First-principles data

Task: estimate the r²SCAN result for Br migration by the interstitial mechanism in WC (P-6m2) (at rest Br takes a site of C and pushes that atom out, at the highest saddle for diffusion within the (001) plane, Br next to 3 C and 6 W, host C displaced off the lattice sites).
Answer: nearest Br–C separation 2.17 angstrom, nearest Br–W separation 2.35 angstrom, distance from Br to the nearest ideal C lattice site (vacant) 1.56 angstrom and Br jump distance 2.91 angstrom